{"compound": "a-Hf2Si2O5N2", "system": "reaction Hf-O + HCl → Hf-Cl + H-O of one molecule with one Hf-O bond, for a single 2.04 Å bond selected for its low transition-state energy, attacked Hf coordinated by 2 N and 3 O, leaving O by 3 Hf at 100° and 143° to that bond", "method": "PBE0-D3(BJ) on r2SCAN+rVV10 geometries", "remark": "a learned potential made the glass; the molecule splits at another bond first; the attacked bond doesn't fully break", "calculated gap of the cell at Γ (in the product) [eV]": 4.56}